crystal, symmetry, case, method, total magnetization of the cell [μB], max. atomic spin moment ms [μB]
Fr2PdF4, P4/mmm, "Al substituting for Pd, 1 in 4", r2SCAN, 1, 0.395
C6N6NiPt, "Fm-3m, cubic", "neutral nitrogen-site vacancy, 28-atom supercell", r2SCAN, 4.999, 1.684
Al2SnO5 (aluminum tin oxide), "Cmcm, orthorhombic", "vanadium replacing tin, 1/6 substitution", r2SCAN, 1, 0.838
Cs3MnI5, I4/mcm, "neutral I vacancy (next to 1 Mn), 36-atom cell", PBEsol, 19, 4.267